Calculated properties

Within rev-vdW-DF2 on r2SCAN+rVV10 geometries, isolated Ca atom on a suspended pristine 1H-MoSe2 monolayer (remark: the same calculation in r2SCAN+rVV10 missed its lab check) is found to have an E_ads at the most favorable site, referenced to the isolated atom, positive for binding of 1.02 eV and an ETS − E_free atom for penetration through the sheet of 2.77 eV.